{"compound": "orthorhombic SnZrHf6O16", "space_group": "Amm2", "method": "DFT-HSE06", "remark": "doubtful: it includes the strain energy of another functional's geometry", "energy of mixing from Hf3ZrO8 and Hf3SnO8 in the I-42m structure [meV/atom]": 3.854}